Calculated properties

Mn2IrSi (space group F-43m); r²SCAN; interband ε2 at 0.5 eV 41; interband ε2 at 0.75 eV 32; interband ε2 at 1 eV 33; interband ε2 at 1.25 eV 20; interband ε2 at 1.5 eV 23; interband ε2 at 2 eV 18
Ag₆TaVS₈ (space group #115); r2SCAN+rVV10; mean Bader charge on silver atoms 0.42 e; mean Bader charge on tantalum atoms 1.95 e; mean Bader charge on vanadium atoms 1.55 e; mean Bader charge on sulfur atoms -0.75 e
ScRuB₂ (space group #62); r²SCAN; ε1 at 633 nm 4.4; imaginary dielectric function ε2(633 nm) 22
RbDy₂CuSeS₃ (space group #63); r²SCAN (remark: 4f levels left out); E_hull 7 meV per atom; mass per unit volume 5.61 g/cc